Calculated properties

Formula; Symmetry; Case; Functional; Result
monoclinic zirconia; -; (N_O–Ga_Zr) defect complex, charge +3, spin 1/2, on the O site with 3 Zr at a mean 2.09 Å, about C1 symmetry, nucleus: Zr with 6 O at 2.00 to 2.29 Å and 1 N at 2.79 Å, 2.79 Å from the atom with the most spin; HSE06; "⁹¹Zr quadrupole coupling constant C_Q 57.7 MHz; asymmetry parameter η 0.32; local spin population from Voronoi analysis 0.015 electrons; atomic d spin population ρ_d (PAW sphere) 0.009 electrons"
HZO (HfZrO4); Pc; (Sc_Hf–N_O) defect complex, polar orthorhombic phase, Hf and Zr in alternate (001) planes, charge +3, spin 1/2, on the O site with 2 Hf and 1 Zr at a mean 2.11 Å, about C1 symmetry, nucleus: Zr with 7 O at 2.09 to 2.31 Å, 3.06 Å from the atom with the most spin; r2SCAN on HSE06 geometries; "⁹¹Zr quadrupole coupling constant C_Q -42.3 MHz; local spin population from Voronoi analysis 0.011 electrons"